We ran r2SCAN+rVV10 on Mg3Ga4Se4S5 [P-3m1] (remark: or more) and found that its hole effective mass in the heaviest direction is 50 m₀. We ran HSE on Cs$_2$CF$_6$ [No. 225] and found that its static ε$_r$ is 9.1. We ran HSE on Ca$_2$Te$_3$O$_8$ [No. 15] and found that its calculated E$_{gap}$ is 5.01 eV. We ran r2SCAN+rVV10 on Cu2ZnTiS4 [I-4] and found that its atomic volume is 18.6 A^3/atom. When KHgAs [No. 194] is calculated with r2SCAN with spin-orbit coupling, the E$_g$ (r2SCAN+SOC) is 0.02 eV and the non-trivial energy gap calculated with r2SCAN is 0.00 eV. When NiMnSc$_2$O$_6$ [No. 146] is calculated with a switching path (energies and Berry phases in r2SCAN+U), the ideal polarisation reversal field is 79.8 MV/cm. When K$_4$H [No. 164] is calculated with r2SCAN+rVV10, the atomic volume is 50.7 A^3/atom. When RuPtBe2 [Fm-3m] is calculated with r²SCAN, the D$_{calc}$ is 11.96 g/cm^3, the ΔE vs. competing phases is 64 meV atom⁻¹, the cohesive energy is 5.42 eV per atom and the density of states at the Fermi energy is 0.65 per eV per atom. We ran r²SCAN on Mg$_2$Rh [No. 123] and found that its D$_{calc}$ is 4.31 g/cm^3, its cohesive energy is 3.30 eV per atom and its density of states at the Fermi energy is 0.333 per eV per atom. We ran HSE on RbY$_2$CuS$_4$ [No. 63] and found that its calculated E$_{gap}$ is 2.05 eV. When LiCaCd [Pnma] is calculated with r²SCAN, the flat-surface solar absorptance is 20 %, the −ε$_1$/ε$_2$ at 350 nm is 0.80, the reflectivity at 350 nm is 43 %, the daylight transmittance at a film thickness of 10 nm is 49 %, the polarization-dependent reflectance difference (350 nm) is 33 points and the principal plasma energy ratio ħω_p,mid/ħω_p,max is 0.90. When AgBiO$_2$ [No. 166] is calculated with r²SCAN, the heat of formation is -0.76 eV per atom.